First-principles data

MgCdAgCu (F222) by r2SCAN meta-GGA → mass density 7.588 g/cm^3, average nearest-neighbour interatomic distance 2.850 angstrom, average distance d_avg from Ag to the 12 nearest atoms 2.878 angstrom, average distance d_avg from Cd to the 12 nearest atoms 2.878 angstrom
In3GaAl2P6 (Cm, monoclinic) by HSE06 hybrid DFT → mass density 3.958 g/cm^3, average nearest-neighbour interatomic distance 2.409 angstrom, cell parameter a 13.32 angstrom, unit-cell parameter b 4.009 angstrom, c-axis lattice parameter 11.37 angstrom, conventional unit cell angle β 115.3 °
ZrOs3B2 (P6/mmm, hexagonal) by DFT (PBEsol) → mass density 14.90 g/cm^3, average nearest-neighbour interatomic distance 2.289 angstrom, cell parameter a 5.466 angstrom, c-axis lattice parameter 2.943 angstrom, average distance d_avg from Os to the 4 nearest atoms 2.158 angstrom
ordered Ba0.25Sr0.75O (Amm2, orthorhombic) by HSE06 hybrid DFT → mass density 4.053 g/cm^3, average nearest-neighbour interatomic distance 2.427 angstrom, cell parameter a 4.113 angstrom, unit-cell parameter b 9.514 angstrom, c-axis lattice parameter 9.719 angstrom, average distance d_avg from Ba to the 4 nearest atoms 2.539 angstrom
ScAlGa2Nb4O16 (P1, triclinic) by r2SCAN meta-GGA → mass density 5.400 g/cm^3, average nearest-neighbour interatomic distance 1.917 angstrom, cell parameter a 4.647 angstrom, unit-cell parameter b 5.585 angstrom, c-axis lattice parameter 9.942 angstrom, average distance d_avg from Sc to the 6 nearest atoms 2.096 angstrom
Mg4Pt2AgPd5 (C2/m, monoclinic) by r2SCAN meta-GGA → mass density 9.960 g/cm^3, average nearest-neighbour interatomic distance 2.729 angstrom, cell parameter a 7.981 angstrom, unit-cell parameter b 7.761 angstrom, c-axis lattice parameter 6.388 angstrom, conventional unit cell angle β 108.2 °
HfTaSi (Fmmm, orthorhombic) by r2SCAN meta-GGA → mass density 12.12 g/cm^3, average nearest-neighbour interatomic distance 2.724 angstrom, average distance d_avg from Hf to the 5 nearest atoms 2.768 angstrom
ordered Hf2Ir2CoNiAl1.5Ga0.5 (Fmm2, orthorhombic) by DFT (PBEsol) → mass density 13.31 g/cm^3, average nearest-neighbour interatomic distance 2.654 angstrom, cell parameter a 8.701 angstrom, unit-cell parameter b 8.702 angstrom, c-axis lattice parameter 12.32 angstrom, average distance d_avg from Al to the 8 nearest atoms 2.657 angstrom